Q: What does Stillinger-Weber (force field) give for Hg2STe (space group P3m1)?
A: The polycrystalline shear modulus in the Voigt-Reuss-Hill approximation is 16.03 GPa, the E_VRH is 43.49 GPa, the second-order elastic constant C11 is 68.90 GPa, the second-order elastic constant C12 is 40.29 GPa, the second-order elastic constant C13 is 38.88 GPa and the second-order elastic constant C33 is 82.85 GPa.

Q: What does MACE-MPA-0 (machine-learned potential) give for TiWC2 (space group Pmm2)?
A: The polycrystalline shear modulus in the Voigt-Reuss-Hill approximation is 135.4 GPa, the E_VRH is 358.5 GPa, the Hill-averaged Poisson ratio is 0.324, the isotropic aggregate V_P is 7.158 km s⁻¹, the shear sound speed (polycrystalline) is 3.653 km s⁻¹ and the Debye temperature Θ_D from the average sound velocity is 557.1 K.

Q: What does PET-MAD-S 1.6 (machine-learned potential) give for KTlIn2C2 (space group P-6m2)?
A: The polycrystalline shear modulus in the Voigt-Reuss-Hill approximation is 26.42 GPa, the E_VRH is 67.16 GPa, the second-order elastic constant C11 is 125.1 GPa, the second-order elastic constant C12 is 49.33 GPa, the second-order elastic constant C13 is 16.14 GPa and the second-order elastic constant C33 is 63.76 GPa.

Q: What does SevenNet-l3i5 (machine-learned potential) give for LiAu3O2 (space group R-3m)?
A: The polycrystalline shear modulus in the Voigt-Reuss-Hill approximation is 9.56 GPa, the E_VRH is 27.30 GPa, the second-order elastic constant C11 is 80.17 GPa, the second-order elastic constant C12 is 56.53 GPa, the second-order elastic constant C13 is 55.92 GPa and the second-order elastic constant C33 is 73.44 GPa.

Task: estimate the MACE-MPA-0+D3(BJ) (machine-learned potential) result for ZnSnPBi (space group I2_12_12_1) (remark: doubtful: it relaxed to a cell whose proportions differ from the given one's by over 8%).
Answer: polycrystalline shear modulus in the Voigt-Reuss-Hill approximation 10.51 GPa, E_VRH 29.71 GPa, Hill-averaged Poisson ratio 0.413, isotropic aggregate V_P 3.332 km s⁻¹, shear sound speed (polycrystalline) 1.281 km s⁻¹ and Debye temperature Θ_D from the average sound velocity 143.3 K

Task: estimate the Stillinger-Weber (force field) result for CdZn2Se3 (space group P3m1).
Answer: polycrystalline shear modulus in the Voigt-Reuss-Hill approximation 29.74 GPa, E_VRH 76.93 GPa, second-order elastic constant C11 114.4 GPa, second-order elastic constant C12 45.23 GPa, second-order elastic constant C13 36.55 GPa and second-order elastic constant C33 96.55 GPa

Task: estimate the SevenNet-l3i5 (machine-learned potential) result for Hf2NbO6 (space group P-3m1).
Answer: polycrystalline shear modulus in the Voigt-Reuss-Hill approximation 96.43 GPa, E_VRH 257.1 GPa, second-order elastic constant C11 379.0 GPa, second-order elastic constant C12 175.5 GPa, second-order elastic constant C13 217.6 GPa and second-order elastic constant C33 335.3 GPa

Task: estimate the PET-OMat-S (machine-learned potential) result for In2ScAlN4 (space group Pm).
Answer: polycrystalline shear modulus in the Voigt-Reuss-Hill approximation 61.86 GPa, E_VRH 161.5 GPa, Hill-averaged Poisson ratio 0.305, isotropic aggregate V_P 6.502 km s⁻¹, shear sound speed (polycrystalline) 3.443 km s⁻¹ and Debye temperature Θ_D from the average sound velocity 472.9 K

Task: estimate the PBE result for CsRbBr2 (space group R-3m).
Answer: polycrystalline shear modulus in the Voigt-Reuss-Hill approximation 5.68 GPa, E_VRH 14.54 GPa, second-order elastic constant C11 18.04 GPa, second-order elastic constant C12 6.32 GPa and second-order elastic constant C13 8.58 GPa

Q: What does PET-OMAD-S (machine-learned potential) give for InGaAlAs3 (space group Fdd2)?
A: The polycrystalline shear modulus in the Voigt-Reuss-Hill approximation is 31.17 GPa, the E_VRH is 79.74 GPa, the highest Γ-point phonon frequency of the simulation cell is 342.6 1/cm and the relative energy vs. Cm ordering is 2.972 meV/atom.

Q: What does Stillinger-Weber (force field) give for HgZn4S5 (space group R3m)?
A: The polycrystalline shear modulus in the Voigt-Reuss-Hill approximation is 23.85 GPa, the E_VRH is 65.07 GPa, the second-order elastic constant C11 is 111.7 GPa, the second-order elastic constant C12 is 61.06 GPa, the second-order elastic constant C13 is 63.24 GPa and the second-order elastic constant C33 is 121.9 GPa.

Task: estimate the PET-OMat-S (machine-learned potential) result for Zr3Si3N8 (space group R3).
Answer: polycrystalline shear modulus in the Voigt-Reuss-Hill approximation 74.76 GPa, E_VRH 191.7 GPa, second-order elastic constant C11 213.8 GPa, second-order elastic constant C12 85.48 GPa, second-order elastic constant C13 101.9 GPa and second-order elastic constant C33 350.5 GPa